{"compound": "CaSnN2", "space_group": "R-3m", "method": "DFT (r2SCAN)", "formation energy per atom [eV/atom]": -0.6}
{"compound": "ordered Ba0.125Sr0.875AcGaTiO6", "space_group": "F-43m", "system": "gap: own, wavelength: 266, thickness: 500", "method": "an independent-particle absorption spectrum (r2SCAN, shifted to PBE0's gap)", "theoretical energy of the absorption threshold above the fundamental gap [eV]": 0.14, "real refractive index (266 nm)": 2.27, "birefringence (λ = 266 nm)": 0.000}
{"compound": "ordered HgAs1.5P0.5", "space_group": "P212121", "system": "temperature: 600, bands: hse06, carriers: holes, doping: 19", "method": "strained cells' levels (r2SCAN, without spin-orbit coupling)", "deformation potential constant for holes [eV]": 2.0}
{"compound": "MgZrRhGa", "space_group": "F-43m", "method": "DFT (r2SCAN)", "volume [Å³/atom]": 16}
{"compound": "barium zirconium telluride BaZrTe3", "space_group": "Pnma", "method": "r2SCAN+rVV10", "formation energy per atom [eV/atom]": -1.5}
{"compound": "Ba3IrN3", "space_group": "P63/m", "system": "(10-11) surface", "method": "DFT (r2SCAN)", "surface energy γ [J/m2]": 0.6}
{"compound": "ordered In0.5Al0.5P", "space_group": "I-42d", "method": "DD-RSH-CAM with spin-orbit coupling", "offset of the lowest direct gap above the band gap calculated with DD-RSH-CAM [eV]": 0.00}
{"compound": "Cs2KSc(BO3)2", "space_group": "P21", "system": "(101) surface", "method": "DFT (r2SCAN)", "surface energy γ [J/m2]": 0.3}